At the DFT-LDA level, trigonal ordered ZnS0.875Se0.125 (space group P3m1) (uniaxial strain ε = +1% along [0001]) shows a ΔE vs. the undeformed cell of 0.577 meV/atom and a σ (uniaxial, tension positive) of 1.320 GPa. According to PET-MAD-S 1.6 (machine-learned potential), orthorhombic TiW (space group Cmmm) (strained +3.6% in shear between [010] and [100]) (remark: without LO-TO splitting) has a highest optical phonon frequency at Γ of 227 cm⁻¹. As measured, WC (hexagonal, P-6m2) has a bulk modulus of 439 GPa. At the DFT (PBE) level, hexagonal WC (tungsten carbide) (space group P63mc) shows a bulk modulus B of 265 GPa. According to PBE+D3(BJ), NbWV2S8 (space group P-6m2) (no spin) has an a-axis lattice constant of 3.179 Å, a unit-cell edge length c of 23.54 Å, a density ρ of 5.117 g/cm3 and a mean nearest-neighbour distance of 2.387 Å. According to PBE+D3(BJ), Al5P3As2 (space group R3m) (remark: doubtful: it includes the strain energy of another functional's geometry) has an E_form of -0.53 eV per atom. At the PBE+D3(BJ) level, W2Ti2S3Se5 (space group P3m1) shows an E_form of -0.88 eV per atom. At the DFT-LDA level, monoclinic Pb3SnTi2O9 (space group Cm) (uniaxial strain ε = +1% along [010]) (remark: doubtful: the cell may not be fully relaxed) shows a calculated bandgap of 2.25 eV. At the DFT (PBEsol) level, Ga2AlNAs2 (space group P3m1) shows a bulk modulus B of 89 GPa. At the DFT (PBEsol) level, trigonal Ti3Ta3C4Si2 (space group P3m1) shows an a-axis lattice constant of 3.093 Å, a unit-cell edge length c of 17.68 Å, a density ρ of 8.960 g/cm3 and a mean nearest-neighbour distance of 2.229 Å. According to DFT (PBE), tetragonal BeCdZn6S8 (space group P-42m) has a calculated bandgap of 2.08 eV. At the DFT (PBE) level, rhombohedral PbSi4C5 (space group R3m) shows a Voigt–Reuss–Hill shear modulus of 136.0 GPa, a Young's modulus E in the Hill approximation of 324.6 GPa, a single-crystal elastic constant C11 of 380.2 GPa, a single-crystal elastic constant C12 of 88.10 GPa and a single-crystal elastic constant C13 of 51.44 GPa. According to r2SCAN+rVV10, trigonal Sn3C (space group P3m1) has a volume of 23.6 Å^3/atom. According to DFT (PBEsol), orthorhombic Mg2Pb3S4Se (space group Imm2) (strained +2.25% in shear between [001] and [100]) has a ΔE vs. the undeformed cell of 1.429 meV/atom and a shear stress of 0.811 GPa. At the DFT (PBEsol) level, cubic GaN (gallium(III) nitride) (space group Fm-3m) (in the unit cell of AlN) shows a mean nearest-neighbour distance of 2.022 Å and a mean Ga-site bond distance (CN = 6) of 2.022 Å. According to PBE+D3(BJ), orthorhombic AsNbO4 (space group Pmn21) has a maximum first-shell bond length around oxygen of 2.053 Å. According to DFT (PBEsol), rhombohedral MnPd (space group R-3m) (remark: not the ground state) has an E_form of 0.10 eV per atom. At the PET-MAD-S 1.6 (machine-learned potential) level, ScHgGe (space group F-43m) shows an E_form of -0.20 eV per atom. According to PET-OMAD-S (machine-learned potential), RbKBrI (space group P4/mmm) (remark: without LO-TO splitting) has a highest optical phonon frequency at Γ of 108 cm⁻¹. At the DFT (PBEsol) level, trigonal YScIn2Al2N6 (space group P3m1) (uniaxial strain ε = +0.5% along [0001]) shows a calculated bandgap of 1.37 eV. As measured, unstrained VO2 (P21/c) has a density of 4.65 g/cm³. At the r2SCAN meta-GGA level, tetragonal VO2 (vanadium dioxide) (space group I4/mmm) ((100) biaxial strain, ε = -1%) shows a unit-cell edge length c of 5.735 Å, a density ρ of 1.968 g/cm3, a mean nearest-neighbour distance of 1.766 Å, a minimum first-shell coordination distance d_min of V of 1.764 Å, a maximum first-shell bond length around vanadium of 1.774 Å and a lattice strain perpendicular to the (100) planes of 1.583 %. According to DFT (PBE), monoclinic ordered InGa0.5Al0.5S3 (space group Cm) has a volume of 21.7 Å^3/atom. At the DFT (PBEsol) level, rhombohedral HfSi5N8 (space group R-3m) (in the unit cell of GeSi5N8) shows a frequency of the lowest Γ-point optical mode (negative values denote imaginary frequencies) of 98.22 cm⁻¹, an average electronic part of the relative permittivity of 6.197 and a directionally averaged long-wavelength refractive index of 2.489. According to r2SCAN meta-GGA, InGaAl4As6 (space group C222) (-1.2% biaxial strain in the (001) plane) has a maximum first-shell bond length around indium of 2.599 Å and a lattice strain perpendicular to the (001) planes of 1.134 %. According to DFT (PBE), RbCuTe (space group P4/nmm) (-0.5% biaxial strain in the (001) plane) has an a-axis lattice constant of 4.698 Å, a unit-cell edge length c of 8.194 Å, a density ρ of 5.079 g/cm3, a mean nearest-neighbour distance of 3.020 Å, a minimum first-shell coordination distance d_min of Cu of 2.749 Å and a maximum first-shell bond length around copper of 2.749 Å. According to r2SCAN+rVV10, cubic PtPdSi (space group F-43m) ((001) biaxial strain, ε = -1.5%) has a density of electronic states g(E) within roughly 0.2 eV on either side of the Fermi level of 0.323 states/eV per atom and a mean Fermi speed of 8.712 10⁵ m/s. At the HSE06@PBE level, monoclinic ordered In0.5GaAl0.5O3 (space group Cm) ((001) biaxial strain, ε = +0.8%) shows a calculated Eg (direct) of 4.032 eV. According to vdW-DF-cx, cubic PbGe (space group F-43m) (in the unit cell of SnGe) has a bulk modulus B of 65 GPa. According to SCAN, rhombohedral TiVO3 (space group R3c) has a calculated Eg (direct) of 0.849 eV. According to DFT (PBEsol), hexagonal ordered ScGa0.5Al0.5O3 (space group P-6m2) ((0001) biaxial strain, ε = -1%) has a calculated Eg (direct) of 3.491 eV. At the r2SCAN meta-GGA level, trigonal TiTaN2 (space group P-3m1) shows an E_form of -1.35 eV per atom. According to HSE03, trigonal WSn3S3Se5 (space group P3m1) has a calculated bandgap of 0.00 eV. According to DFT (PBE), rhombohedral Ta2CoNiSi2 (space group R3m) (strained +2.25% in shear between [11-20] and [1-100]) has a density of electronic states g(E) within roughly 0.2 eV on either side of the Fermi level of 0.506 states/eV per atom.